First-principles data

crystal & method & remark & activation enthalpy of diffusion, including any defect formation enthalpy [eV] \\
\hline
C diffusion in bulk Ru & DFT-PBEsol & the same calculation in r2SCAN missed its lab check & 1.58 \\